Simulation summary

* tetragonal CaSc$_2$In$_3$ [P4/mmm, no. 123]: PET-MAD-S 1.6 (machine-learned potential) incompressibility 54 GPa
* tetragonal MgCu$_2$GeTe$_4$ [I-42m, no. 121]: MS2 V/N 28 Å3/atom
* tetragonal NaInGa$_2$S$_4$ [I4/m, no. 87]: PBEsol (remark: doubtful: the cell and its end members may not have kept one structure) ΔE$_{mix}$ vs. I4/mcm InGaS$_2$ and I4/mcm NaGaS$_2$ 81.45 meV per atom
* hexagonal LaIrZn [P-6m2, no. 187], +2.4% uniaxial strain along [1-100], other dimensions held: SOGGA near-Fermi-level density of states (DOS, window half-width ≈ 0.2 eV) 0.485 states/eV per atom, mean magnitude of the group velocity on the Fermi surface 4.236 10⁵ m/s, elastic strain energy 5.249 meV per atom, uniaxial stress (+ tensile, − compressive) 3.297 GPa